According to r²SCAN+SOC, tetragonal Cu₄In₂La [No. 139] has a near-Fermi-level density of states (DOS, window half-width ≈ 0.2 eV) of 0.343 states/eV per atom.
According to PET-MAD-S 1.6 (machine-learned potential), CaPtN [P42/mmc] (+3% biaxial strain in the (110) plane) (remark: without LO-TO splitting) has an ω_max(Γ) of 864 cm⁻¹.
According to GGA-PBEsol, Ti2MoGe2 [C2/m] (remark: without LO-TO splitting) has an ω_max(Γ) of 299 cm⁻¹.
According to HISS, tetragonal O₄Zr₃ [No. 139] has a computed electronic band gap of 0.0 eV.
At the LDA level, tetragonal InTa₃ [No. 123] (uniaxial strain ∥ [001]: +0.8%) shows a near-Fermi-level density of states (DOS, window half-width ≈ 0.2 eV) of 0.566 states/eV per atom, a mean Fermi velocity ⟨v_F⟩ of 3.613 10⁵ m/s, a strain energy of 0.339 meV/atom and a uniaxial stress (tension positive) of 1.077 GPa.
At the PET-OMat-S (machine-learned potential) level, tetragonal NbTaV [No. 107] shows an E_f of 0.0 eV atom⁻¹.
At the GGA-PBEsol level, tetragonal Pd₅Sn₇ [No. 107] shows an E_f of -0.5 eV atom⁻¹.
According to MACE-MPA-0 (machine-learned potential), MoPt2 [I4/mmm] has an E_f of -0.2 eV atom⁻¹.
At the r²SCAN+D3(BJ) level, monoclinic In₂SSeTe [No. 11] (fixed Sb₂SSeTe cell) (remark: without LO-TO splitting) shows an ω_max(Γ) of 275 cm⁻¹.
At the GGA-PBEsol level, CuSbTe [Pmn21] (on the lattice of NiSbTe) shows an electron-phonon coupling constant λ of 0.611 and an electron mean free path at room temperature of 6.037 nm.
At the r²SCAN+D3(BJ)-ATM level, Na4Ag2BrCl5 [Cmmm] (remark: doubtful: it includes the strain energy of another functional's geometry) shows an E_f of -1.6 eV atom⁻¹.
At the r²SCAN+D3(BJ)-ATM level, monoclinic BrClH₂O₂Rb₄ [No. 6] shows a m_e* of 0.42 m_0.
According to SevenNet-0 (machine-learned potential), CdPbO3 [R-3] has a bulk modulus B of 107 GPa.
According to PET-OMAD-S (machine-learned potential), orthorhombic AgSbSe [No. 62] (remark: without LO-TO splitting) has an ω_max(Γ) of 222 cm⁻¹.
At the GGA-PBEsol level, tetragonal Ag₂AsCuTe₄ [No. 82] shows an average volume per atom of 29 Å^3/atom.
At the HSE level, monoclinic As₂B₃GaPSb [No. 8] shows an E_f of 0.1 eV atom⁻¹.